formula & symmetry & system & functional & remark & formation energy per atom [eV atom⁻¹] & experiment \\
\hline
tetragonal IrPtBaSi₂ & No. 119 & - & PBEsol & - & -0.76 & - \\
HfPt2Se6 & C2/m & - & rev-vdW-DF2 & - & -0.65 & - \\
triclinic Hg₂Zn₂Cd₂S₃Se₃ & No. 1 & P1 order with 50% unlike pairs & PBEsol & - & -0.48 & - \\
triclinic In₂Au₃Pd₂Ni₂ & No. 2 & P-1 order with 57% unlike pairs & MACE-MPA-0 (machine-learned potential) & - & -0.19 & - \\
RuCoPbO6 & P-31c & - & PBEsol & - & -1.03 & - \\
SnWSe4 & P2/m & - & vdW-DF-cx & doubtful: it includes the strain energy of another functional's geometry & -0.28 & - \\
tetragonal CuRbC₂ & No. 123 & - & HSE06 & - & 0.24 & - \\
monoclinic C₁₄H₂₀CuF₁₂N₂O₂ & No. 13 & - & rVV10 & - & -0.71 & - \\
trigonal ScSiS₃ & No. 162 & - & rVV10 & - & -1.35 & - \\
ZrCo2NiSi5 & P3m1 & - & PBEsol & - & -0.56 & - \\
orthorhombic germanium(II) sulfide & No. 51 & - & r²SCAN+D3(BJ) & - & -0.30 & GeS (orthorhombic, Pnma): formation enthalpy -69 kJ/mol \\
tetragonal SnGaRh₂Y & No. 129 & - & MACE-MPA-0 (machine-learned potential) & - & -0.75 & - \\